- CH3CH2CHC(a) → CH2CH2CHC(a) + H(a) on the Ru(0001) facet: harmonic transition-state theory on optB88-vdW//rev-vdW-DF2 (remark: the same calculation in rev-vdW-DF2 missed its lab check on barriers) log10(k_1/s⁻¹), forward step, T = 200 °C 5.6, log10(k_1/s⁻¹), forward step, T = 300 °C 6.8, log10(k_1/s⁻¹), forward step, T = 400 °C 7.6, lg(k_rev/s⁻¹) at 300 °C, site-normalised, unit coverages 6.8